Calculated properties

* Si (Fd-3m), potassium interstitial at the 90° Shockley partial, Burgers vector 1/6⟨112⟩, line along ⟨110⟩, glide plane (111), core structure: glide set, with the double-period reconstruction, one defect per 15.4 Å of line: r2SCAN distance from K to its nearest atom (in the bulk, charge +1) 2.59 Å, Löwdin charge of K (in the bulk, charge +1) 0.85 e
* reactant complex of the gas-phase reaction Mo(MeCp)(CO)2(NO) + Si(NH2)4 → Mo(NH2)(CO)2(NO) + Si(NH2)3(cyclo[C(CH3)CHCHCHCH]), singlet; second reactant: a molecular model of an amino group; surface modeled: silicon nitride: PW6B95-D3(BJ)//ωB97X-D3(BJ) (remark: not checked against measurements) enthalpy at 298 K relative to the separated reactants -22.9 kJ/mol
* unsupported (101) slab of rutile TiO2 (space group P42/mnm) containing 6 cation layers, 2×1 surface unit cell, area 50 Å², NH3 adsorbed on both sides, 2 on each: r2SCAN+rVV10 (remark: not checked against measurements) change from the bulk in the spacing between cation layers 1 and 2 (counted from the surface, mean of both faces) -4.4 %, change from the bulk in the spacing between cation layers 2 and 3 (counted from the surface, mean of both faces) 2.9 %, change from the bulk in the spacing between cation layers 3 and 4 (counted from the surface, mean of both faces) -2.0 %
* Si in place of Al at the 180° domain wall on (10-10) in wurtzite AlN, the zigzag inversion boundary IDB*, at +4% biaxial strain across the polar axis, charge +1, one defect per 94 Å² of wall: r2SCAN+rVV10 shortest bond of Si (at its best place at the wall) 1.78 Å, Bader charge of Si (at its best place at the wall) 3.13 e, shortest bond of Si (in its preferred domain) 1.78 Å, Bader charge of Si (in its preferred domain) 3.12 e
* clean Mo(110) surface, Si atom (in H6NSi3; bonded to 2 H and N, and to 2 Mo of the surface; one of 3 alike) of reacted trisilylamine (split into H7NSi3 (on Mo) and 2 × H (on Mo)), at a coverage of 0.89/nm²: r2SCAN ΔSCF on r2SCAN+rVV10 geometries (remark: not checked against measurements; other products may be lower) core-level Si 2p3/2 binding-energy shift (relative to Si bonded to 3 H and N in gaseous SiH3(NSi2H6), after adding the adsorbate-free surface's work function) -2.45 eV, initial-state part of the Si 2p3/2 shift (relative to Si bonded to 3 H and N in gaseous SiH3(NSi2H6), after adding the adsorbate-free surface's work function) 0.79 eV, final-state (screening) part of the Si 2p3/2 shift (relative to Si bonded to 3 H and N in gaseous SiH3(NSi2H6), after adding the adsorbate-free surface's work function) -3.24 eV
* sinoite (Si2N2O), Fe substituting for Si, charge -2, spin 2, about C1 symmetry, nucleus: Si with 1 O at 1.65 Å and 3 N at 1.65 to 1.75 Å, 3.06 Å from the atom with the most spin: PBEsol on HSE06 geometries net spin on the atom (in its Voronoi cell) 0.013 electrons
* zinc-blende CdS, Co substituting for Cd: r2SCAN with HSE06 band edges (remark: such peaks were too low in GaN; this method missed its lab check on levels) emission peak if radiative (electron capture at charge +1) 1.60 eV
* clean (010) face of orthorhombic NiSi (Pnma, shortest axis b), surface Ni atom (bonded to 5 Si, and to Ta of the adsorbate; level with the adsorbate-free surface's top heavy atom) beside intact adsorbed TaCl5, at a coverage of 0.89/nm²: r2SCAN+rVV10 (remark: the thin slab distorts; the surface is metastable, as it has a lower form; at best metastable, as a reacted form is lower) shortest bond length Ni-Si 2.32 Å, longest bond length Ni-Si 2.61 Å, bond length Ni-Ta (to the adsorbate) 2.56 Å
* single gas-phase pair of neutral Sc and Nb atoms, lowest state found, referenced to the free atoms: scalar-relativistic ωB97M-V (remark: not checked against measurements) interaction energy (0.6 Å apart) 861.4 eV, interaction energy (0.7 Å apart) 517.5 eV, interaction energy (0.8 Å apart) 309.3 eV, interaction energy (0.9 Å apart) 186.8 eV, interaction energy (1 Å apart) 117.5 eV, interaction energy (1.1 Å apart) 73.92 eV
* Cu (Fm-3m), brittle cleavage along a (111) sheet of P solutes occupying Cu lattice sites, 4.52 P atoms/nm² (1 per 4 primitive in-plane cells), charge-neutral supercell, cleavage plane between atomic layers 2.06 Å apart, P in the crystal prior to cleavage: r2SCAN Bader charge of P -0.53 e, shortest P-Cu distance 2.529 Å, expansion normal to the sheet 0.02 Å
* amorphous 2:1:1 indium-gallium-zinc oxide, O atom (bonded to 1 In and 2 Ga; 2.84 Å from the defect) at an O vacancy holding one H (charge +1; as H on metal; the missing O was bonded to 3 In and 1 Zn; nearest metals In at 1.9 Å, In at 2.2 Å, In at 2.3 Å, Ga at 3.5 Å and Zn at 3.5 Å): r2SCAN (remark: such values missed their lab check; a learned potential made the glass; includes a lasting rearrangement of the glass) quadrupole coupling C_Q of ¹⁷O 4.92 MHz, field-gradient asymmetry η 0.29
* IrSi(011) surface reaction SiI3OC(CH3)(CHC(CH3)(O)) → SiI2OC(CH3)(CHC(CH3)(O)) + I (all species adsorbed, Si termination, axes b < a < c): rev-vdW-DF2 (remark: this method missed its lab check; the barrier may be too low, as DFT didn't follow the whole path) energy of the transition state relative to the gas-phase reactant -2.19 eV